[GFN1-xTB (tight binding)] trigonal Sn6SiC (P3m1, No. 156), (0001) biaxial strain, ε = +1.5%: energy relative to the unstrained cell = 2.423 meV/atom, mean in-plane stress, positive in tension = 0.842 GPa
[HSE06] orthorhombic GeSiO4 (Cmmm, No. 65): theoretical smallest direct gap = 5.317 eV
[PBEsol] LaLuScMg3 (I4/mmm): volume = 26 Å³ per atom
[r²SCAN] B19 TiPd (Pmma, No. 51): lowest optical phonon at the zone centre (negative if imaginary) = 80.31 cm⁻¹